crystal & system & functional & remark & result \\
\hline
AlH3Cl* + RuCl3* → RuHCl3* + AlH2Cl* step on the (110) surface of RuAl with mixed Al/Ru termination & - & harmonic transition-state theory on optB88-vdW//rev-vdW-DF2 & the same calculation in rev-vdW-DF2 missed its lab check on barriers; the path may rise further; only an estimate, as no saddle converged & 200 °C forward rate constant per site at unit coverages, log10(k/s⁻¹) 12.1; 300 °C forward rate constant per site at unit coverages, log10(k/s⁻¹) 12.2; 400 °C forward rate constant per site at unit coverages, log10(k/s⁻¹) 12.3; log10 of the reverse rate coefficient in s⁻¹ per surface site at 300 °C, for unit coverages of the reacting species 1.0 \\
Si$_{2}$H$_{6}$* + Br* → SiH$_{3}$SiH$_{2}$* + HBr* at the Si-terminated (10-12) facet of TaSi$_{2}$ with 7.9 Br per nm² already preadsorbed & in-plane cell area 1.53 nm² & harmonic transition-state theory on r2SCAN+rVV10//rev-vdW-DF2 & the same calculation in rev-vdW-DF2 missed its lab check on clean surfaces' barriers; the surface itself rearranges; it may split as it lands; the layer rearranges into a higher form than its reference, and a lower one may exist; an adsorbed state may be short-lived; the layer has a lower arrangement that the search missed; the barrier may be too high, as the path starts above the reactants' lowest state; may include a further rebuilding of the surface & 200 °C forward rate constant per site at unit coverages, log10(k/s⁻¹) -8.9; 300 °C forward rate constant per site at unit coverages, log10(k/s⁻¹) -5.5; 400 °C forward rate constant per site at unit coverages, log10(k/s⁻¹) -3.0 \\
the reaction Mo((CH3)3CNH)((CH3)3CN)N* → Mo((CH3)3CN)N* + (CH3)3CNH* on Mo/N-terminated β-Mo2N(001) & - & harmonic transition-state theory on optB88-vdW//rev-vdW-DF2 & the same calculation in rev-vdW-DF2 missed its lab check on barriers & decadic logarithm of the forward rate coefficient in s⁻¹ at 200 °C 2.1; decadic logarithm of the forward rate coefficient in s⁻¹ at 300 °C 3.9; decadic logarithm of the forward rate coefficient in s⁻¹ at 400 °C 5.3 \\
the reaction Si3H8* + F* → SiH3SiH2SiH2* + HF* on Si-terminated Mo3Si(110) precovered with 14.8 F per nm² & 1.35 nm² cell & harmonic transition-state theory on RPBE//rev-vdW-DF2 & the surface itself rearranges; the layer rearranges into a lower form than its reference; it may split as it lands; the layer has a lower arrangement that the search missed; the barrier may be too high, as the path starts above the reactants' lowest state; the layer rearranges into a higher form than its reference, and a lower one may exist; may include a further rebuilding of the surface & 200 °C forward rate constant per site at unit coverages, log10(k/s⁻¹) -28.3; 300 °C forward rate constant per site at unit coverages, log10(k/s⁻¹) -21.6; 400 °C forward rate constant per site at unit coverages, log10(k/s⁻¹) -16.9 \\